Calculated properties

When Y3NiAlO7 (space group P63, #173) is calculated with r2SCAN+U, the modulus of rigidity is 80 GPa and the modulus of elasticity in tension is 194 GPa. When an interstitial K atom (K_i) in Ga3Al5O12 (space group R3, #146) is calculated with r2SCAN, against HSE06's band edges, the donor ionization energy is 1.43 eV and the min(ET − EV, EC − ET) for the deepest defect level is 1.43 eV. We ran PBEsol on the La3Al(100) surface (space group I4/mmm, #139) and found that its work function is 3.02 eV. We ran r2SCAN on the Ni3B(201) surface (space group Pnma, #62) (treated as non-magnetic) and found that its γ_surf is 2.58 J/m^2. When LuCoGeO5 (space group Pbam) is calculated with TASK, the TASK-calculated energy separation between the lowest direct gap and the fundamental gap is 0.00 eV. We ran r2SCAN+rVV10 on LiZn6IO4F12 (space group Pmmm, #47) and found that its net magnetic moment μ is 0.00 Bohr magnetons per atom. We ran r2SCAN+rVV10 on BaSc4ReOsSb (space group Cmcm, #63) and found that its formation energy from the elements is -0.56 eV/atom. We ran r2SCANh on In2Ga13SbO24 (space group P1, #1) and found that its net magnetic moment μ is 0.00 Bohr magnetons per atom. When Rb2MgZn2Si2H10 (space group C2/m, #12) is calculated with DD-RSH-CAM with spin-orbit coupling, the calculated lowest direct band-to-band transition energy minus band gap in DD-RSH-CAM is 0.23 eV. We ran band alignment in G0W0 (on r2SCAN's bands) on the KAlOS(010) surface (space group Cmce, #64) and found that its G0W0 ionization potential of the most stable surface is 5.78 eV and its EA (G0W0) is 0.01 eV. We ran HSE06 on Lu2MgAl4HfO12 (space group Pm, #6) and found that its ε∞ is 3.63, its frequency of the lowest-lying optic mode at the zone centre is 109 cm⁻¹ and its highest optical phonon frequency for q → 0 including the nonanalytic term is 815 cm⁻¹. We ran r2SCAN on Ba3ZnO4 (space group Pmc21, #26) and found that its net magnetic moment μ is 0.00 Bohr magnetons per atom. When the TiGe23N32(111) surface (space group P-43m, #215) is calculated with r2SCAN (remark: may be polar), the γ_surf is 2.58 J/m^2. When the MgHgTe2(10-17) surface (space group R-3m, #166) is calculated with r2SCAN+rVV10 (remark: perhaps lowered by a distortion), the γ_surf is 0.25 J/m^2. We ran HSE06 on lead-tin yellow type I (Pb2SnO4) (space group P42/mbc, #135) and found that its atomic volume is 17.7 Å³/atom. When Li2VF6 (space group C2/m, #12) is calculated with r2SCAN (remark: the magnetic order is undecided), the net magnetic moment μ is 0.11 Bohr magnetons per atom. When an Al atom occupying a Mg lattice site (Al_Mg) in MgZnSi2N4 (space group Pc, #7) is calculated with a hydrogen-like model (on r2SCAN's band mass) (remark: a hydrogen-like estimate), the aluminum donor binding energy below the conduction band edge with the HSE06 hybrid functional is 0.06 eV and the HSE06 ionization energy of the deepest defect level, measured from the nearer band edge is 0.06 eV. When AlSi23C23N (space group Cm, #8) is calculated with r2SCAN, the net magnetic moment μ is 0.00 Bohr magnetons per atom. When the Ir6InSn2B3(0001) surface (space group P-62m, #189) (slab: large) is calculated with RPBE, the RPBE adsorption energy of H is -0.18 eV, the RPBE adsorption energy of S is -0.68 eV and the difference in energy of adsorption (H minus S) at the GGA-RPBE level is 0.50 eV. We ran HSE06+D3 on NbSCl (space group Pnnm) and found that its atomic volume is 18.3 Å³/atom. When Mg9Zn2As4Te5 (space group R-3m) is calculated with r2SCAN+rVV10, the formation energy from the elements is -0.80 eV/atom. When Rb3MnCr4Sb2O14 (space group P-1, #2) is calculated with r2SCAN, the calculated energy band gap is 1.72 eV. We ran G0W0 with spin-orbit coupling on BaPbSe2 (space group C2/c, #15) and found that its calculated energy band gap is 2.15 eV. We ran r2SCAN+rVV10 on the VO2F(10-1) surface (space group P2/c, #13) and found that its ionization potential (IP) is 8.84 eV. We ran r2SCAN on PbSi9O20 (space group I-4) and found that its formation energy from the elements is -2.76 eV/atom. When Ti12CuB6C6 (space group P-1) (no spin) is calculated with r2SCAN, the atomic volume is 10.8 Å³/atom. We ran DD-RSH-CAM with spin-orbit coupling on MgPdWO6 (space group P312) and found that its calculated lowest direct band-to-band transition energy minus band gap in DD-RSH-CAM is 0.07 eV. When NaAl2SnP3 (space group R3m) is calculated with r2SCAN+rVV10, the atomic volume is 22.6 Å³/atom. We ran r2SCAN on Sb2O3 (space group P21/m, #11) and found that its mass density is 5.19 g/cm³ and its cohesive energy (E_coh) is 4.10 eV/atom. Experiment gives Sb2O3 (phase not stated) a density of 5.5 g/cm³ and a cohesive energy of 4.14 eV per atom (heats of formation). We ran r2SCAN on CrCo6Be5 (space group Cmmm, #65) and found that its modulus of rigidity is 144 GPa and its modulus of elasticity in tension is 358 GPa. When Hf2TaOs4In (space group P4/mmm, #123) is calculated with r2SCAN, the net magnetic moment μ is 0.00 Bohr magnetons per atom. When MgIrSn (space group F-43m, #216) is calculated with r2SCAN, the atomic volume is 20.2 Å³/atom.